When SbVTe4 (#187) is calculated with r2SCAN+rVV10, the magnetization M is 0.18 Bohr magnetons per atom.
When lanthanum yttriate (#156) (ε_biax = -2.4% in the (11-20) plane) is calculated with GW (G0W0 from PBE), the calculated minimum direct band gap is 5.790 eV.
When Ag2Na2Cl3Br (#25) is calculated with MACE-MPA-0 (machine-learned potential), the volume is 23.8 Å³/atom.
When ordered Ge1.5Sn1.5N4 (#166) (ε_biax = -2% in the (11-20) plane) is calculated with rSCAN, the electron effective mass is 0.18 m₀.